When defect complex of Al_Zn and H near the interface of amorphous HfO<sub>2</sub> on amorphous InGaZn<sub>4</sub>O<sub>7</sub> (6.8 Å into the a-InGaZn<sub>4</sub>O<sub>7</sub> from interface 1) is calculated with hybrid DFT (HSE06) (remark: one site in one model; not checked against measurements), the binding energy (positive if bound) relative to interstitial H 5.8 Å into the amorphous InGaZn<sub>4</sub>O<sub>7</sub>, Fermi level at the VBM of amorphous InGaZn<sub>4</sub>O<sub>7</sub> is -0.14 eV, the E<sub>b</sub> (positive if bound) vs. interstitial H 5.8 Å into amorphous InGaZn<sub>4</sub>O<sub>7</sub>, E<sub>F</sub> at mid-gap of amorphous InGaZn<sub>4</sub>O<sub>7</sub> is -0.14 eV and the binding energy relative to interstitial H 5.8 Å into amorphous InGaZn<sub>4</sub>O<sub>7</sub>, bound positive, Fermi level at the amorphous InGaZn<sub>4</sub>O<sub>7</sub> conduction band edge is -0.14 eV.